Simulation summary

InAl2N3 (space group P63mc) by HSE06 => computed smallest direct gap 2.466 eV
Li8ZrO6 (space group R-3) by mBJ => computed smallest direct gap 6.298 eV